When C bound to the Ir vacancy in tetragonal iridium oxide (IrO2) (P4_2/mnm) is calculated with PBEsol on rescaled r2SCAN geometries (remark: not checked against measurements), the log10 of the vacancy-to-host-atom ratio at which half of the carbon is trapped at 100 °C is -60.0, the log10 of the vacancy-to-host-atom ratio at which half of the carbon is trapped at 400 °C is -33.4 and the log10 of the vacancy-to-host-atom ratio at which half of the carbon is trapped at 800 °C is -21.0.
When C trapped at a vacancy of Ni in NiSi2 (Fm-3m) is calculated with RPBE on rescaled r2SCAN geometries (remark: not checked against measurements), the log10 of the vacancy-to-host-atom ratio at which half of the carbon is trapped at 100 °C is -19.4, the log10 of the vacancy-to-host-atom ratio at which half of the carbon is trapped at 400 °C is -10.7 and the log10 of the vacancy-to-host-atom ratio at which half of the carbon is trapped at 800 °C is -6.8.